Computed values

GeSi₃ (No. 156), V_Ge⁰ center (site 2 of 2), 32-atom simulation cell
functional: DFT-PBEsol
calculated gap between filled and empty levels: 0.000 eV

TiNi₃Si₈ (No. 12), Sb_Si center (site 2 of 4), 1/24 substitution
functional: PET-MAD-S 1.6 (machine-learned potential)
substitution energy: 2.00 eV

Zr₃W₃Al₂C₄ (No. 156), Nb_Zr center (site 2 of 3), 1/12 substitution
functional: SOGGA
remark: doubtful: it includes the strain energy of another functional's geometry
substitution energy: 0.27 eV

GeO, P_O center in a sheet, 1/16 substitution
functional: DFT-r2SCAN
lattice constant a: 2.980 Å
lattice constant b: 4.391 Å
height between the outermost atoms: 2.831 Å
mean distance from the doped site to its 3 nearest neighbours: 2.380 Å
change in area per atom: 2.022 %

LuInI₆ (No. 5), two-dimensional (2D) nanosheet, 2-layer-thick film
functional: rev-vdW-DF2
electron affinity: 4.92 eV

PbGeO₄ (No. 30)
functional: DFT-r2SCAN
formation energy: -1.34 eV/atom

La₆RhCo (No. 148)
functional: DFT-HSE06
density of states within about 0.2 eV of the Fermi level: 0.822 states/eV per atom

La₃LuW₆O₂₄ (No. 1)
functional: DFT-r2SCAN
remark: doubtful
hole mass (harmonic mean over directions): 4.217 m_e